Formula  Symmetry  Case  Theory  Remark  Result
wurtzite GaN  P63mc  Sn on Ga's site next to a vacancy of Ga, charge 0, spin 1, about Cs symmetry, nucleus: Ga with 4 N at 1.92 to 1.96 Å, 1.92 Å from the atom with the most spin, mean of 2 alike  HSE  the isotropic part lacks core polarization  gallium-69 contact hyperfine constant -51.8 MHz; dipolar hyperfine coupling T(⁶⁹Ga) (A∥ = A$_{iso}$ + 2T) 0.47 MHz
hydroxylated α-quartz SiO$_{2}$(0001) (9.7 geminal OH/nm²)  -  F atom (bonded to Ti; accepting an H bond from O; one of 4 alike) of intact adsorbed TiF4, coverage 0.70 per nm²  r2SCAN on r2SCAN+rVV10 geometries  -  Bader charge on F in the ground state -0.70 e; q$_{Bader}$(F) with the core hole (hole charge included) 0.02 e; adsorbate Bader electron gain in the core-hole state (overstates charge transfer) 0.11; initial-state F 1s CLS range over like atoms (max − min) 0.32 eV
tetragonal dizinc stannate  P4$_{1}$22  Mg on the Zn site, on the 4a site with 6 O neighbours at a mean 2.13 Å  r²SCAN  this charge state isn't settled  shortest Mg–O bond length, q = +1 2.03 Å; off-centre displacement of the Mg atom at charge +1 0.06 Å
gaseous Ti(NH2)2(NMe2)2  -  name: diamidobis(dimethylamido)titanium  binary-encounter-Bethe (BEB) theory on G0W0 levels//ωB97X-D3(BJ)  not checked against measurements  total electron-impact ionization cross section at 10 eV 0.878 Å²; total electron-impact ionization cross section at 12 eV 2.27 Å²; total electron-impact ionization cross section at 15 eV 5.15 Å²; total electron-impact ionization cross section at 20 eV 11.3 Å²; total electron-impact ionization cross section at 30 eV 19.8 Å²; total electron-impact ionization cross section at 50 eV 26.7 Å²
wet-etch step in which aqueous F⁻ breaks the W-O bond of the WO$_{3}$ cluster model WO$_{2}$(OH)-OWO$_{2}$OH  -  4 further explicit waters, etchant at 1 mol/L, a path on which the metal first binds the new group  ωB97M-V/SMD//B3LYP-D4  this method missed its lab check; the change with temperature is unreliable; the metal has fewer neighbors than in many solids, so may react far more easily than its film; the metal may hold too few waters; ωB97M-V's barriers on metals are below measured ones; forms with a further bridge, which can be much lower, were left out  free energy of activation ΔG$_{act}$ (80 °C, max. rise from reactants or any prior minimum) 42.2 kJ/mol; base-10 logarithm of the per-bond Eyring rate in s⁻¹ at 80 °C and an etchant concentration of 1 mol L⁻¹ 6.6
amorphous Al2O3 between TaN(001) electrodes  -  O atom (bonded to 3 Al at 1.80 to 1.90 Å; 3.8 Å into the amorphous Al2O3 from the electrode's outer plane) in a stack  r2SCAN ΔSCF  atoms' shifts narrowly missed their lab check; one small model of the interface; the stack has a lower, rebuilt form; the shift's zero is unsure by a few tenths of an eV  O 1s peak shift toward higher binding energy from the average position in a-Al$_{2}$O$_{3}$ at 3 to 5.5 Å from the metal surface -0.61 eV
bare Ir(111) slab  -  C atom (bonded to 3 H and C; one of 4 alike) of intact adsorbed Hf(NEtMe)4, coverage 0.63 per nm²  r2SCAN ΔSCF on r2SCAN+rVV10 geometries  not checked against measurements; the hole is probably overscreened in this small cell; a charge-transfer final state, so the main line may lie higher  core-level C 1s binding-energy shift (relative to C bonded to 3 H and C in gaseous Hf(NEtMe)4, after adding the adsorbate-free surface's work function) 0.45 eV; final-state (screening) part of the C 1s shift (relative to C bonded to 3 H and C in gaseous Hf(NEtMe)4, after adding the adsorbate-free surface's work function) -1.18 eV
aqueous half-reaction [Cu(C$_{3}$H$_{4}$N$_{2}$)$_{3}$(H$_{2}$O)$_{2}$]²⁺ + e⁻ ⇌ [Cu(C$_{3}$H$_{4}$N$_{2}$)$_{3}$]⁺ + 2 H$_{2}$O  -  ligand, in any protonation state: imidazole  ωB97M-V/C-PCM//B3LYP-D4 with no outer waters and a literature proton hydration energy  the same calculation in ωB97M-V/SMD missed its lab check  standard reduction potential on the SHE scale 0.60 V
Ni solute at the Σ3 (111)[1$\bar{1}$0] STGB in fcc Al  -  one solute atom per 0.83 nm²  RPBE  only its sign in r2SCAN was checked against measurements; may depend on the cell's size  free-surface minus interface segregation energy per solute atom (Rice-Wang, negative = embrittling), with the solute at its as-cleaved surface site 0.22 eV
cubic carbon  Fd$\bar{3}$m  N interstitial, charge 0, C2v symmetry, local vibrational mode: the 2nd highest of 2  r²SCAN  -  harmonic frequency ω 1467 cm-1; harmonic wavenumber after ¹⁴N → ¹⁵N isotopic substitution at the defect N atom 1442 cm-1
1 ML H(fcc)/Ru(0001)  -  N atom (bonded to 2 C and Si) of intact adsorbed SiH3(NEt2), coverage 0.99 per nm²  r2SCAN ΔSCF on r2SCAN+rVV10 geometries  not checked against measurements  core-level N 1s binding-energy shift (relative to N bonded to 2 C and Si in gaseous SiH3(NEt2), after adding the adsorbate-free surface's work function) -0.81 eV; initial-state part of the N 1s shift (relative to N bonded to 2 C and Si in gaseous SiH3(NEt2), after adding the adsorbate-free surface's work function) 1.78 eV; final-state (screening) part of the N 1s shift (relative to N bonded to 2 C and Si in gaseous SiH3(NEt2), after adding the adsorbate-free surface's work function) -2.59 eV
gas-phase reaction of the precursor Ir(acac)(cod) with the co-reactant CH$_{3}$CH$_{2}$I, giving Ir(C$_{2}$H$_{5}$)(acac)(cod)I by oxidative addition  -  acac: acetylacetonate, cod: 1,5-cyclooctadiene  ωB97X-D3(BJ)  -  entropy of activation at 298 K with respect to the free reactants (singlet channel, 1 bar standard state) -183.8 J/(mol K); ZPE contribution to ΔH‡ relative to the separated reactants on the singlet surface 0.0 kJ/mol
Si2H6 adsorbed on Si-terminated Mo3Si(110) precovered with 17.7 F per nm²  -  1.35 nm² cell  r2SCAN+rVV10//rev-vdW-DF2  the same calculation in rev-vdW-DF2 missed its lab check on clean surfaces; the surface itself rearranges; it may split as it lands; an adsorbate has partly split; it binds differently on the clean surface  E$_{ads}$ − E$_{ads}$(clean surface), positive if weaker 1.59 eV
bare InAs(001)-β2(2×4)  -  reaction PH2C(CH3)3(g) → PHC(CH3)3* + H* (dissociative adsorption) at the two atoms of one dimer (bare As and bare As), the dimer is a top one, 2.96 nm² cell  r2SCAN+rVV10  -  ΔZPE of the transition state relative to the separated reactants -0.10 eV; difference in zero-point energy between the product and the separated reactants (product minus reactants) -0.01 eV
3C-SiC (F-43m) with Mn on 3.12% of the C sites (1.5×10²¹ cm⁻³)  -  periodic array of neutral dopants, at the undoped r2SCAN lattice, site symmetry m, no spin-orbit coupling  HSE06 on r2SCAN geometries  not checked against measurements; another form is close in energy, and other methods may prefer it  calculated band-centre energy of the second-lowest minority-spin gap-state band, referenced to the VBM 0.65 eV; calculated onset of the second-lowest minority-spin impurity band within the bandgap above E$_{VBM}$ 0.54 eV; calculated maximum energy of the second-lowest minority-spin in-gap impurity band above the VBM 0.74 eV; filling fraction of the second-lowest in-gap impurity band in the minority-spin channel 100 %; fraction on Mn of the second-lowest minority-spin impurity band in the band gap 50 %; fraction of the second-lowest minority-spin in-gap impurity band localized on the neighbors of Mn 16 %
indium gallium zinc oxide  -  recoil event initiated on the oxygen sublattice, layered, Ga/Zn-ordered structure, axes b < a < c, bonded to 1 Ga and 3 In, 182-atom cell at 0 K, kicked about 3° off [100], 62° from pointing at a bonded neighbour, on a line that passes 0.9 Å from the In atom 3.9 Å ahead, one trajectory after a recoil of 14.3 eV  r2SCAN molecular dynamics  may be off, as a trajectory didn't conserve energy well  E$_{kin}$ of the PKA at 2.57 fs 13.87 eV; E$_{kin}$ of the PKA at 4.28 fs 13.25 eV; E$_{kin}$ of the PKA at 6.02 fs 12.47 eV; E$_{kin}$ of the PKA at 8.69 fs 11.11 eV; E$_{kin}$ of the PKA at 12.46 fs 8.98 eV; E$_{kin}$ of the PKA at 18.9 fs 5.34 eV